According to PBEsol+D3(BJ), a nanosheet of Sb₂SSeTe (two layers, parallel, Te over Sb) (remark: doubtful) has an ionisation energy of 5.79 eV.

According to DFT-HSE06, Ga₂AlBP₄ in Pm has a calculated bandgap of 1.47 eV.

At the PW91 level, Mg₂ZnCuO₄ in P6̄m2 (1 + 1 superlattice) shows a magnetic moment per atom of 0.12 Bohr magnetons per atom.

According to SevenNet-l3i5 (machine-learned potential), ordered LaAl₀.₅Ga₀.₅O₃ in P4/mmm (2 + 2 superlattice) has a ΔH_f of -2.96 eV per atom.

At the DFT-PBEsol level, TaRuRhCo in Pmmm shows a unit-cell parameter a of 3.738 Å, a b of 3.770 Å, a lattice constant c of 3.811 Å, a ρ of 13.72 g/cm3, a mean NN distance of 2.655 Å and a mean interatomic distance between tantalum and its 12 nearest neighbouring atoms of 2.668 Å.

At the DFT-HSE06 level, a nanosheet of titanium diselenide (TiSe₂) (two layers, parallel, Se over Se) shows a calculated bandgap of 1.12 eV.

At the HSE06@PBE level, ordered PbSi₀.₅Ge₀.₅C₂ in P3m1 (2 + 2 superlattice) shows a calculated bandgap of 1.01 eV.

According to DFT-PBEsol, NaAsSe2 in Cm has a mean interatomic distance between sodium and its 6 nearest neighbouring atoms of 2.907 Å.

According to DFT-PBEsol, InGa₂N₃ in Imm2 has a V/N of 12.8 Å³ per atom.

At the DFT-PBEsol level, TiWAlC in P6₃mc shows a V/N of 13.2 Å³ per atom.

According to PBE+D3, AlGaP2 in P-4m2 (1 + 1 superlattice) has a CBM effective mass of 0.49 mₑ.

At the PBE+D3(BJ) level, a nanosheet of ordered In₀.₅Ga₀.₅Se shows a calculated direct gap E_g,dir of 1.651 eV.

According to DFT-PBEsol, Al3P2As in Cm has a hole effective mass (harmonic mean over directions) of 0.360 mₑ.

At the DFT-PBE level, ZrTaMo in Cmme (2 + 2 superlattice) shows a ρ of 10.87 g/cm3, a mean NN distance of 2.684 Å, a unit-cell parameter a of 4.928 Å, a b of 13.64 Å, a lattice constant c of 6.697 Å and a mean interatomic distance between tantalum and its 14 nearest neighbouring atoms of 3.103 Å.

According to DFT-r2SCAN, ordered Mg₀.₅Cd₀.₅SiAsP in C2 (1 + 1 superlattice) has a ρ of 3.768 g/cm3, a mean NN distance of 2.363 Å, a unit-cell parameter a of 8.193 Å, a b of 10.59 Å, a lattice constant c of 5.762 Å and a β angle of the conventional unit cell of 134.5 degrees.

According to DFT-r2SCAN, ordered CsTaSe₁.₅S₁.₅ in P3m1 (2 + 2 superlattice) has a ΔH_f of -1.27 eV per atom.

At the GFN1-xTB (tight binding) level, ordered W₀.₅Mo₀.₅SeS in P6̄m2 (4 + 4 superlattice) shows a hole effective mass (harmonic mean over directions) of 0.754 mₑ, a Hill shear modulus of 31.35 GPa, a Young's modulus (Voigt–Reuss–Hill average) of 78.95 GPa, a C11 of 165.7 GPa, a C12 of 31.72 GPa and a C13 of 12.18 GPa.

At the DFT (LDA) level, ordered TiTa₀.₅Nb₀.₅SiGe in Pmm2 (1 + 1 superlattice) shows an electronic density of states near the Fermi level (within about 0.4 eV) of 0.560 states/eV per atom.

At the DFT (LDA) level, Fe₂PtNi in P4/mmm shows an electronic density of states near the Fermi level (within about 0.4 eV) of 0.929 states/eV per atom, an electron spin polarization in an energy window around E_F of -14.82 % and a max. atomic spin moment m_s of 2.609 Bohr magnetons.

According to DFT-PBEsol, SrZnF₄ in P4/mmm (remark: doubtful) has a hole effective mass (harmonic mean over directions) of 1.849 mₑ.

At the DFT-PBEsol level, a nanosheet of tin(IV) sulfide (SnS₂) (two layers, turned 180°, S over Sn) shows a calculated direct gap E_g,dir of 1.590 eV.

At the DFT-PBEsol level, ordered KSn₀.₅Ge₀.₅Sb in P3m1 (1 + 1 superlattice) shows a Debye temperature from elastic wave velocities of 193.1 K.

According to GW (G0W0 from PBE), ordered AlSb₀.₅As₀.₅ in P4̄m2 (1 + 1 superlattice) has a calculated bandgap of 1.14 eV.

According to DFT (LDA), ordered Ta₀.₅Nb₀.₅C in P6̄m2 has a calculated bandgap of 0.00 eV.

At the LAK level, a nanosheet of molybdenum disulphide (MoS₂) (two layers, parallel, S over a hollow) (remark: doubtful) shows an ionisation energy of 5.57 eV.

At the PET-OMAD-S (machine-learned potential) level, Ba4BiSb in P4/mmm (2 + 2 superlattice) shows a ΔH_f of -0.83 eV per atom.

According to PET-OMat-S+D3(BJ) (machine-learned potential), a nanosheet of molybdenum diselenide (MoSe₂) (two layers, turned 180°, Se over Mo) has an interlayer binding energy of the bilayer of 0.531 J m-2.

At the DFT (LDA) level, a nanosheet of PtSSe (two layers, turned 180°, Se over Pt) (remark: doubtful) shows an EA of 5.62 eV.

At the DFT-PBE level, ordered W₀.₅Mo₀.₅S₂ in P6̄m2 shows a hole effective mass (harmonic mean over directions) of 0.676 mₑ.

At the LAK level, CsLuSeS in P2/m (1 + 1 superlattice) shows a calculated bandgap of 2.43 eV.

At the DFT-r2SCAN level, a nanosheet of thallous oxide (Tl₂O) (two layers, parallel, Tl over O) shows a unit-cell parameter a of 3.529 Å and a mean NN distance of 2.541 Å.

At the DFT-PBE level, Be₂YNbGe₂ in P3̄m1 shows an electronic density of states near the Fermi level (within about 0.4 eV) of 0.246 states/eV per atom.